Calculated properties

β-Si3N4(0001) with 6.0 NH2 and 6.0 NH per nm², reaction B-N-H* + AlMe3 → B-N-AlMe2* + CH4 (next cycle's ligand exchange; following N-H* + BCl3 → N-BCl2* + HCl and then N-BCl2* + NH3 → N-BCl(NH2)* + HCl and then N-BCl(NH2)* + NH3 → N-B(NH2)2* + HCl; the grafted B is bonded to one NH of the surface), 1.50 nm² cell / transition-state theory on HSE06-D3(BJ)//r2SCAN+rVV10 (remark: r2SCAN+rVV10 missed its lab check on barriers) / base-10 logarithm of the forward reaction rate (s⁻¹ per vacant site) for the gaseous reactant at 1 Torr and 300 °C 0.9 / base-10 logarithm of the forward reaction rate (s⁻¹ per vacant site) for the gaseous reactant at 1 Torr and 400 °C 0.6 / log10 of the first-order rate constant in s⁻¹ for barrier crossing from the adsorbed state at 100 °C -2.7 / log10 of the first-order rate constant in s⁻¹ for barrier crossing from the adsorbed state at 200 °C 0.6 / log10 of the first-order rate constant in s⁻¹ for barrier crossing from the adsorbed state at 300 °C 2.8 / log10 of the first-order rate constant in s⁻¹ for barrier crossing from the adsorbed state at 400 °C 4.3
Si(111), with one H on each top Si atom, etch step (*Si)3SiH + NF2(g) → (*Si)3Si• + NHF2(g) (NF2• taking H), 1.15 nm² cell / transition-state theory on RPBE//r2SCAN+rVV10 (remark: r2SCAN+rVV10 missed its lab check on barriers; semilocal DFT tends to lower or remove radicals' barriers) / base-10 logarithm of the reaction rate in s⁻¹ per unoccupied site, starting from the gaseous reactant at 1 Torr and 25 °C -6.2 / base-10 logarithm of the reaction rate in s⁻¹ per unoccupied site, starting from the gaseous reactant at 1 Torr and 250 °C -2.4 / base-10 logarithm of the reaction rate in s⁻¹ per unoccupied site, starting from the gaseous reactant at 1 Torr and 600 °C -0.2
(101) surface of α-cristobalite SiO₂ with a single-silanol density of 4.9 nm⁻², etch step (*O)SiCl3 + HCl(g) → *OH + SiCl4(g) (HCl breaking the last Si-O back bond; once the site has reacted with 2 HCl), 1.63 nm² surface cell / transition-state theory on RPBE//r2SCAN+rVV10 (remark: r2SCAN+rVV10 missed its lab check on barriers) / base-10 logarithm of the reaction rate in s⁻¹ per unoccupied site, starting from the gaseous reactant at 1 Torr and 25 °C -31.0 / base-10 logarithm of the reaction rate in s⁻¹ per unoccupied site, starting from the gaseous reactant at 1 Torr and 250 °C -16.8 / base-10 logarithm of the reaction rate in s⁻¹ per unoccupied site, starting from the gaseous reactant at 1 Torr and 600 °C -9.2 / base-10 logarithm of the first-order rate constant in s⁻¹ for reaction of the adsorbed reactant at 25 °C -22.9
hydroxyl-terminated α-Al₂O₃(0001), 15.3 bridging OH per nm², reaction O-H* + VOCl3 → O-VOCl2* + HCl (first ligand exchange), 1.37 nm² surface cell / transition-state theory on RPBE//r2SCAN+rVV10 (remark: r2SCAN+rVV10 missed its lab check on barriers; a higher saddle may lie on the way; the saddle covers only a later part of the step) / log₁₀ of the rate of crossing the barrier from the gas, per free site, in s⁻¹, at p = 1 Torr and T = 400 °C -4.3
Ge(110) surface with each topmost Ge atom bonded to one H atom, etch step (*Ge)(*GeH)GeF2 + H2O(g) → (*Ge)GeF2(OH) + *GeH2 (H2O breaking the Ge-Ge chain bond; once the site has reacted with 1 HF), 1.36 nm² surface cell / transition-state theory on HSE06-D3(BJ)//r2SCAN+rVV10 (remark: r2SCAN+rVV10 missed its lab check on barriers) / base-10 logarithm of the reaction rate in s⁻¹ per unoccupied site, starting from the gaseous reactant at 1 Torr and 25 °C -20.5 / base-10 logarithm of the reaction rate in s⁻¹ per unoccupied site, starting from the gaseous reactant at 1 Torr and 250 °C -10.9 / base-10 logarithm of the reaction rate in s⁻¹ per unoccupied site, starting from the gaseous reactant at 1 Torr and 600 °C -5.7 / base-10 logarithm of the first-order rate constant in s⁻¹ for reaction of the adsorbed reactant at 25 °C -14.3 / base-10 logarithm of the first-order rate constant in s⁻¹ for reaction of the adsorbed reactant at 250 °C -3.4
otherwise H-passivated C(111) diamond surface, reaction H2O(g) → OH* + H* (dissociative adsorption) at two neighbouring top atoms (bare C and bare C), 0.88 nm² surface cell / transition-state theory on RPBE//r2SCAN+rVV10 (remark: r2SCAN+rVV10 missed its lab check on barriers; a spin crossing wasn't calculated; a structure isn't fully relaxed; its electronic state is in doubt) / log₁₀ of the rate of crossing the barrier from the gas, per free site, in s⁻¹, at p = 1 Torr and T = 700 °C 1.8 / log₁₀ of the rate of crossing the barrier from the gas, per free site, in s⁻¹, at p = 1 Torr and T = 900 °C 2.1 / log₁₀ of the rate of crossing the barrier from the gas, per free site, in s⁻¹, at p = 1 Torr and T = 1100 °C 2.4
clean monoclinic WO₃(001) surface, etch step F2(g) → F (on 1 O) + F (on 1 W) (F2 breaking its F-F bond), 1.08 nm² surface cell / transition-state theory on HSE06-D3(BJ)//r2SCAN+rVV10 (remark: not checked against measurements; a lower path may exist) / log10 of the rate per vacant site in s⁻¹ for barrier crossing from the gas phase, 1 Torr and 25 °C -9.7 / log10 of the rate per vacant site in s⁻¹ for barrier crossing from the gas phase, 1 Torr and 250 °C -4.7 / log10 of the rate per vacant site in s⁻¹ for barrier crossing from the gas phase, 1 Torr and 600 °C -1.9
a-HfO₂ with an areal fluorine density of 6.7×10¹⁴ cm⁻², etch step *HfF5 + HF(g) → *HfF5-F + H (on 1 O) (HF splitting its H-F bond), at a site where one Hf atom starts bonded to F at 1.89, F at 2.06, F at 2.09, F at 2.15, F at 2.16, O at 1.96 Å, 1.19 nm² cell / transition-state theory on ωB97M-V//r2SCAN+rVV10 (remark: not checked against measurements; one patch of a glass that a learned potential made; one site of one small amorphous model; the surface is metastable, as it has a lower form) / log10 of the rate per vacant site in s⁻¹ for barrier crossing from the gas phase, 1 Torr and 250 °C 4.9 / log10 of the rate per vacant site in s⁻¹ for barrier crossing from the gas phase, 1 Torr and 600 °C 3.9 / log10 of the first-order rate constant in s⁻¹ for reaction of the adsorbed reactant at 25 °C 9.0 / log10 of the first-order rate constant in s⁻¹ for reaction of the adsorbed reactant at 250 °C 10.3 / log10 of the first-order rate constant in s⁻¹ for reaction of the adsorbed reactant at 600 °C 11.0
clean GaAs(001)-c(4×4)β surface, reaction NH3(g) → NH2* + H* (dissociative adsorption) at the two atoms of one dimer (bare As and bare As), dimer at the centre of its block, simulation cell of 1.28 nm² / transition-state theory on HSE06-D3(BJ)//r2SCAN+rVV10 (remark: r2SCAN+rVV10 missed its lab check on barriers) / log₁₀ of the rate of crossing the barrier from the gas, per free site, in s⁻¹, at p = 1 Torr and T = 400 °C -12.8 / log₁₀ of the rate of crossing the barrier from the gas, per free site, in s⁻¹, at p = 1 Torr and T = 550 °C -9.9 / log₁₀ of the rate of crossing the barrier from the gas, per free site, in s⁻¹, at p = 1 Torr and T = 700 °C -7.9 / log₁₀ of the first-order rate constant for reaction from the adsorbed state, in s⁻¹, at 400 °C -6.1 / log₁₀ of the first-order rate constant for reaction from the adsorbed state, in s⁻¹, at 550 °C -3.0 / log₁₀ of the first-order rate constant for reaction from the adsorbed state, in s⁻¹, at 700 °C -0.8
Si0.5Ge0.5(100)-(2×1), with one H on each dimer atom, etch step (*Ge)2(*SiH)Ge• + CF4(g) → (*Ge)2(*SiH)GeF + CF3(g) (the dangling bond taking F from CF4), 1.22 nm² cell / transition-state theory on HSE06-D3(BJ)//r2SCAN+rVV10 (remark: this method missed its lab check on barriers; one random arrangement of the alloy; semilocal DFT tends to lower or remove radicals' barriers) / base-10 logarithm of the reaction rate in s⁻¹ per unoccupied site, starting from the gaseous reactant at 1 Torr and 25 °C -24.1 / base-10 logarithm of the reaction rate in s⁻¹ per unoccupied site, starting from the gaseous reactant at 1 Torr and 250 °C -12.2 / base-10 logarithm of the reaction rate in s⁻¹ per unoccupied site, starting from the gaseous reactant at 1 Torr and 600 °C -5.6 / base-10 logarithm of the first-order rate constant in s⁻¹ for reaction of the adsorbed reactant at 25 °C -16.0
clean Au(111), reaction W(CO)6 → W(CO)5* + CO* (dissociative adsorption), 1.16 nm² surface cell / transition-state theory on RPBE//r2SCAN+rVV10 (remark: r2SCAN+rVV10 missed its lab check on barriers; a barrierless path may exist) / log₁₀ of the rate of crossing the barrier from the gas, per free site, in s⁻¹, at p = 1 Torr and T = 100 °C -31.0 / log₁₀ of the rate of crossing the barrier from the gas, per free site, in s⁻¹, at p = 1 Torr and T = 200 °C -24.4 / log₁₀ of the rate of crossing the barrier from the gas, per free site, in s⁻¹, at p = 1 Torr and T = 300 °C -20.1 / log₁₀ of the rate of crossing the barrier from the gas, per free site, in s⁻¹, at p = 1 Torr and T = 400 °C -17.0
amorphous Si₂N₂O with surface concentrations [NH₂] = 1.7 nm⁻², [OH] = 3.4 nm⁻² and [NH] = 3.4 nm⁻², etch step (*NH)2(*O)Si(OH) + HF(g) → (*NH)2SiF(OH) + *OH (HF breaking the Si-O back bond), attack on the 1.66 Å bond of the Si with pre-reaction bonds to O (1.62, 1.66 Å) and N (1.70, 1.73 Å), in a cell of 1.18 nm² / transition-state theory on r2SCAN+rVV10 (remark: this method missed its lab check on barriers; a higher saddle may lie on the way; its edge-sharing tetrahedra may be unusually reactive; one patch of a glass that a learned potential made; one site of one small amorphous model; the surface is metastable, as it has a lower form) / base-10 logarithm of the reaction rate in s⁻¹ per unoccupied site, starting from the gaseous reactant at 1 Torr and 250 °C -6.2 / base-10 logarithm of the reaction rate in s⁻¹ per unoccupied site, starting from the gaseous reactant at 1 Torr and 600 °C -2.6 / base-10 logarithm of the first-order rate constant in s⁻¹ for reaction of the adsorbed reactant at 25 °C -18.0 / base-10 logarithm of the first-order rate constant in s⁻¹ for reaction of the adsorbed reactant at 250 °C -4.7 / base-10 logarithm of the first-order rate constant in s⁻¹ for reaction of the adsorbed reactant at 600 °C 2.4
otherwise clean GaN(11-20), reaction NH3(g) + C2H5* → NH2* + C2H6(g) (exchange with a surface group; the molecule's H atom bonds to the surface group's C atom, and the rest of the molecule stays on the surface) at a surface Ga atom, a neighbouring N bears H, 1.14 nm² cell / transition-state theory on ωB97M-V//r2SCAN+rVV10 (remark: not checked against measurements; the barrier may be largely the molecule's release from another site; the products lie above the transition state) / log₁₀ of the rate of crossing the barrier from the gas, per free site, in s⁻¹, at p = 1 Torr and T = 700 °C 0.9 / log₁₀ of the rate of crossing the barrier from the gas, per free site, in s⁻¹, at p = 1 Torr and T = 900 °C 1.2 / log₁₀ of the rate of crossing the barrier from the gas, per free site, in s⁻¹, at p = 1 Torr and T = 1100 °C 1.5 / log₁₀ of the first-order rate constant for reaction from the adsorbed state, in s⁻¹, at 700 °C 2.7
clean AlN(000-1)-2×2 with Al adatoms, reaction NH2N(CH3)2(g) → NH2* + N(CH3)2* (dissociative adsorption; NH2 goes to the N rest atom and N(CH3)2 to the Al adatom) at an adatom and the nearest rest atom (bare Al and bare N), 1.00 nm² cell / transition-state theory on r2SCAN+rVV10 (remark: this method missed its lab check on barriers) / log₁₀ of the rate of crossing the barrier from the gas, per free site, in s⁻¹, at p = 1 Torr and T = 1600 °C 4.3 / log₁₀ of the first-order rate constant for reaction from the adsorbed state, in s⁻¹, at 1100 °C 8.1 / log₁₀ of the first-order rate constant for reaction from the adsorbed state, in s⁻¹, at 1350 °C 8.9 / log₁₀ of the first-order rate constant for reaction from the adsorbed state, in s⁻¹, at 1600 °C 9.5
otherwise uncovered (110) surface of InAs, reaction H2(g) + Cl* → H* + HCl(g) (exchange with a surface group; the molecule's H atom bonds to the surface group's Cl atom, and the rest of the molecule stays on the surface) at a surface In atom, H* on an As next to the site, 1.57 nm² cell / transition-state theory on ωB97M-V//r2SCAN+rVV10 (remark: not checked against measurements; a lower path may exist) / log₁₀ of the rate of crossing the barrier from the gas, per free site, in s⁻¹, at p = 1 Torr and T = 400 °C -9.5 / log₁₀ of the rate of crossing the barrier from the gas, per free site, in s⁻¹, at p = 1 Torr and T = 550 °C -7.0 / log₁₀ of the rate of crossing the barrier from the gas, per free site, in s⁻¹, at p = 1 Torr and T = 700 °C -5.3
InP(110) surface, no adsorbates or surface termination groups, reaction H2S → SH* + H* (dissociative adsorption), 1.47 nm² surface cell / transition-state theory on ωB97M-V//r2SCAN+rVV10 (remark: r2SCAN+rVV10 missed its lab check on barriers) / log₁₀ of the rate of crossing the barrier from the gas, per free site, in s⁻¹, at p = 1 Torr and T = 100 °C -1.3 / log₁₀ of the rate of crossing the barrier from the gas, per free site, in s⁻¹, at p = 1 Torr and T = 200 °C -0.6 / log₁₀ of the rate of crossing the barrier from the gas, per free site, in s⁻¹, at p = 1 Torr and T = 300 °C 0.0 / log₁₀ of the rate of crossing the barrier from the gas, per free site, in s⁻¹, at p = 1 Torr and T = 400 °C 0.4 / log₁₀ of the first-order rate constant for reaction from the adsorbed state, in s⁻¹, at 100 °C -0.6 / log₁₀ of the first-order rate constant for reaction from the adsorbed state, in s⁻¹, at 200 °C 2.2
amorphous-phase GaF₃, ligand transfer F* + SiCl4 → Cl* + SiFCl3, which hands Cl to a top Ga atom (originally bonded to 5 F), 1.39 nm² surface cell / transition-state theory on HSE06-D3(BJ)//r2SCAN+rVV10 (remark: r2SCAN+rVV10 missed its lab check on barriers; one site of one small amorphous model) / log10 of the rate per vacant site in s⁻¹ for barrier crossing from the gas phase, 1 Torr and 150 °C 0.4 / log10 of the rate per vacant site in s⁻¹ for barrier crossing from the gas phase, 1 Torr and 250 °C 0.5 / log10 of the rate per vacant site in s⁻¹ for barrier crossing from the gas phase, 1 Torr and 350 °C 0.5 / log10 of the first-order rate constant in s⁻¹ for reaction of the adsorbed reactant at 150 °C 5.1 / log10 of the first-order rate constant in s⁻¹ for reaction of the adsorbed reactant at 250 °C 6.3 / log10 of the first-order rate constant in s⁻¹ for reaction of the adsorbed reactant at 350 °C 7.1
Cl-covered Ge(001)-2×1, reaction GeCl2(g) + Cl* → GeCl3* (insertion in a surface bond) at a surface Sn atom next to Ge, 2.56 nm² cell / transition-state theory on RPBE//r2SCAN+rVV10 (remark: not checked against measurements) / log₁₀ of the rate of crossing the barrier from the gas, per free site, in s⁻¹, at p = 1 Torr and T = 300 °C -6.9 / log₁₀ of the rate of crossing the barrier from the gas, per free site, in s⁻¹, at p = 1 Torr and T = 400 °C -5.7 / log₁₀ of the rate of crossing the barrier from the gas, per free site, in s⁻¹, at p = 1 Torr and T = 500 °C -4.8
otherwise clean GaSb(110), reaction H2(g) + Cl* → H* + HCl(g) (exchange with a surface group; the molecule's H atom bonds to the surface group's Cl atom, and the rest of the molecule stays on the surface) at a surface Ga atom, a neighbouring Sb bears H, 1.58 nm² cell / transition-state theory on RPBE//r2SCAN+rVV10 (remark: not checked against measurements) / log₁₀ of the rate of crossing the barrier from the gas, per free site, in s⁻¹, at p = 1 Torr and T = 400 °C -4.7 / log₁₀ of the rate of crossing the barrier from the gas, per free site, in s⁻¹, at p = 1 Torr and T = 550 °C -3.2 / log₁₀ of the rate of crossing the barrier from the gas, per free site, in s⁻¹, at p = 1 Torr and T = 700 °C -2.2
fluorinated anatase TiO₂(101) surface with terminal and bridging F densities of 5.2 and 5.2 nm⁻², etch step *TiF + HCl(g) → *TiF-Cl + H (on 1 O), where Cl is shared with Ti (HCl splitting its H-Cl bond), at a site with one Ti that starts bonded to O at 1.86, O at 1.93, O at 1.93, O at 1.96, O at 2.00 and F at 1.98 Å, 1.16 nm² cell / transition-state theory on HSE06-D3(BJ)//r2SCAN+rVV10 (remark: not checked against measurements; a lower path may exist) / base-10 logarithm of the reaction rate in s⁻¹ per unoccupied site, starting from the gaseous reactant at 1 Torr and 25 °C -31.9 / base-10 logarithm of the reaction rate in s⁻¹ per unoccupied site, starting from the gaseous reactant at 1 Torr and 250 °C -17.3 / base-10 logarithm of the reaction rate in s⁻¹ per unoccupied site, starting from the gaseous reactant at 1 Torr and 600 °C -9.5 / base-10 logarithm of the first-order rate constant in s⁻¹ for reaction of the adsorbed reactant at 25 °C -26.3 / base-10 logarithm of the first-order rate constant in s⁻¹ for reaction of the adsorbed reactant at 250 °C -10.4
clean (110) surface of AlSb, reaction SiH4(g) → SiH3* + H* (dissociative adsorption; SiH3 goes to the Sb atom and H to the Al atom) at two bonded surface atoms (bare Al and bare Sb), 1.61 nm² surface cell / transition-state theory on rev-vdW-DF2//r2SCAN+rVV10 (remark: r2SCAN+rVV10 missed its lab check on barriers) / log₁₀ of the rate of crossing the barrier from the gas, per free site, in s⁻¹, at p = 1 Torr and T = 400 °C -2.7 / log₁₀ of the rate of crossing the barrier from the gas, per free site, in s⁻¹, at p = 1 Torr and T = 550 °C -1.6 / log₁₀ of the rate of crossing the barrier from the gas, per free site, in s⁻¹, at p = 1 Torr and T = 700 °C -0.9 / log₁₀ of the first-order rate constant for reaction from the adsorbed state, in s⁻¹, at 400 °C 4.3 / log₁₀ of the first-order rate constant for reaction from the adsorbed state, in s⁻¹, at 550 °C 5.7 / log₁₀ of the first-order rate constant for reaction from the adsorbed state, in s⁻¹, at 700 °C 6.7
surface-fluorinated rutile-type SnO₂(110) with an areal F density of 9.3 nm⁻², ligand transfer F* + TiCl4 → Cl* + TiFCl3, which hands Cl to a top Sn atom (originally bonded to 5 O and 1 F), 1.29 nm² surface cell / transition-state theory on RPBE//r2SCAN+rVV10 (remark: r2SCAN+rVV10 missed its lab check on barriers; a higher saddle may lie on the way; sensitive to the slab's thickness) / log10 of the rate per vacant site in s⁻¹ for barrier crossing from the gas phase, 1 Torr and 150 °C -14.4 / log10 of the rate per vacant site in s⁻¹ for barrier crossing from the gas phase, 1 Torr and 250 °C -11.6 / log10 of the rate per vacant site in s⁻¹ for barrier crossing from the gas phase, 1 Torr and 350 °C -9.6
bare SrO-terminated tetragonal SrTiO₃(001), etch step CF3I(g) → CF3 (on 1 O and 2 Sr) + I (on 2 Sr), with the surface's Ti-O, Sr-O and Sr-O parted (CF3I breaking its C-I bond), 1.21 nm² surface cell / transition-state theory on ωB97M-V//r2SCAN+rVV10 (remark: not checked against measurements) / log10 of the rate per vacant site in s⁻¹ for barrier crossing from the gas phase, 1 Torr and 250 °C -9.8 / log10 of the rate per vacant site in s⁻¹ for barrier crossing from the gas phase, 1 Torr and 600 °C -5.0 / log10 of the first-order rate constant in s⁻¹ for reaction of the adsorbed reactant at 25 °C -19.9 / log10 of the first-order rate constant in s⁻¹ for reaction of the adsorbed reactant at 250 °C -5.8 / log10 of the first-order rate constant in s⁻¹ for reaction of the adsorbed reactant at 600 °C 1.7
GaP(110) at zero adsorbate coverage, etch step CH2F2(g) → CH2F (on 1 P) + F (on 1 Ga) (CH2F2 breaking its C-F bond), 1.25 nm² surface cell / transition-state theory on r2SCAN+rVV10 (remark: not checked against measurements) / log10 of the rate per vacant site in s⁻¹ for barrier crossing from the gas phase, 1 Torr and 25 °C -6.1 / log10 of the rate per vacant site in s⁻¹ for barrier crossing from the gas phase, 1 Torr and 250 °C -2.9 / log10 of the rate per vacant site in s⁻¹ for barrier crossing from the gas phase, 1 Torr and 600 °C -0.9 / log10 of the first-order rate constant in s⁻¹ for reaction of the adsorbed reactant at 25 °C -1.7 / log10 of the first-order rate constant in s⁻¹ for reaction of the adsorbed reactant at 250 °C 4.0 / log10 of the first-order rate constant in s⁻¹ for reaction of the adsorbed reactant at 600 °C 7.2
(110) CuCl, ligand transfer Cl* + HI → I* + HCl, which hands I to a top Cu atom (originally bonded to 3 Cl), 1.60 nm² surface cell / transition-state theory on rev-vdW-DF2//r2SCAN+rVV10 (remark: r2SCAN+rVV10 missed its lab check on barriers; a lower path may exist; the whole slab distorted, so it may not be the real surface) / log10 of the rate per vacant site in s⁻¹ for barrier crossing from the gas phase, 1 Torr and 150 °C 3.3 / log10 of the rate per vacant site in s⁻¹ for barrier crossing from the gas phase, 1 Torr and 250 °C 3.0 / log10 of the rate per vacant site in s⁻¹ for barrier crossing from the gas phase, 1 Torr and 350 °C 2.8 / log10 of the first-order rate constant in s⁻¹ for reaction of the adsorbed reactant at 150 °C 9.5 / log10 of the first-order rate constant in s⁻¹ for reaction of the adsorbed reactant at 250 °C 9.9 / log10 of the first-order rate constant in s⁻¹ for reaction of the adsorbed reactant at 350 °C 10.2
RuAl(110) at zero adsorbate coverage, etch step CF4(g) → CF3 (on 2 Ru) + F (on 1 Al and 1 Ru) (CF4 breaking its C-F bond), 1.00 nm² surface cell / transition-state theory on r2SCAN+rVV10 (remark: not checked against measurements; r2SCAN+rVV10's magnetism here may be an artefact) / log10 of the rate per vacant site in s⁻¹ for barrier crossing from the gas phase, 1 Torr and 25 °C -18.7 / log10 of the rate per vacant site in s⁻¹ for barrier crossing from the gas phase, 1 Torr and 250 °C -9.0 / log10 of the rate per vacant site in s⁻¹ for barrier crossing from the gas phase, 1 Torr and 600 °C -3.5 / log10 of the first-order rate constant in s⁻¹ for reaction of the adsorbed reactant at 25 °C -12.2 / log10 of the first-order rate constant in s⁻¹ for reaction of the adsorbed reactant at 250 °C -1.2
adsorbate-free 4H-SiC(112̄0), etch step CF3I(g) → CF2 (near the surface, with no covalent bond to it) + F (on 1 Si) + I (on 1 C and 1 Si) (CF3I breaking its C-I bond), 1.07 nm² surface cell / transition-state theory on ωB97M-V//r2SCAN+rVV10 (remark: not checked against measurements) / log10 of the rate per vacant site in s⁻¹ for barrier crossing from the gas phase, 1 Torr and 600 °C 3.3 / log10 of the first-order rate constant in s⁻¹ for reaction of the adsorbed reactant at 25 °C 5.3 / log10 of the first-order rate constant in s⁻¹ for reaction of the adsorbed reactant at 250 °C 8.2 / log10 of the first-order rate constant in s⁻¹ for reaction of the adsorbed reactant at 600 °C 9.9
(100) HfF₄, ligand transfer F* + BCl3 → Cl* + BFCl2, which hands Cl to a top Hf atom (originally bonded to 6 F; already with 2 Cl in place of as many F), 1.52 nm² surface cell / transition-state theory on HSE06-D3(BJ)//r2SCAN+rVV10 (remark: r2SCAN+rVV10 missed its lab check on barriers; other bonds change too) / log10 of the rate per vacant site in s⁻¹ for barrier crossing from the gas phase, 1 Torr and 150 °C -3.2 / log10 of the rate per vacant site in s⁻¹ for barrier crossing from the gas phase, 1 Torr and 250 °C -2.4 / log10 of the rate per vacant site in s⁻¹ for barrier crossing from the gas phase, 1 Torr and 350 °C -1.9 / log10 of the first-order rate constant in s⁻¹ for reaction of the adsorbed reactant at 150 °C 4.0 / log10 of the first-order rate constant in s⁻¹ for reaction of the adsorbed reactant at 250 °C 5.4 / log10 of the first-order rate constant in s⁻¹ for reaction of the adsorbed reactant at 350 °C 6.3
clean Cu(111), reaction SiHMe3 → SiMe3* + H* (dissociative adsorption), 0.88 nm² surface cell / transition-state theory on rev-vdW-DF2//r2SCAN+rVV10 (remark: r2SCAN+rVV10 missed its lab check on barriers) / log₁₀ of the rate of crossing the barrier from the gas, per free site, in s⁻¹, at p = 1 Torr and T = 100 °C 4.6 / log₁₀ of the rate of crossing the barrier from the gas, per free site, in s⁻¹, at p = 1 Torr and T = 200 °C 3.9 / log₁₀ of the rate of crossing the barrier from the gas, per free site, in s⁻¹, at p = 1 Torr and T = 300 °C 3.4 / log₁₀ of the rate of crossing the barrier from the gas, per free site, in s⁻¹, at p = 1 Torr and T = 400 °C 3.2 / log₁₀ of the first-order rate constant for reaction from the adsorbed state, in s⁻¹, at 100 °C 8.7 / log₁₀ of the first-order rate constant for reaction from the adsorbed state, in s⁻¹, at 200 °C 9.3